First-principles data

Q: What does rev-vdW-DF2 give for a 5-layer stack of WS2 in AbA CaC BcB CbC BaB stacking (sites lettered from the bottom, anions in capitals) (remark: not checked against measurements)?
A: The lattice constant (fixed at the lone layer's) is 3.170 Å, the interlayer binding energy (per interface) is 22.62 meV/Å², the electrostatic potential step (vacuum above minus below) is 61.1 mV and the out-of-plane 2D polarization (positive upward) is 0.541 pC/m.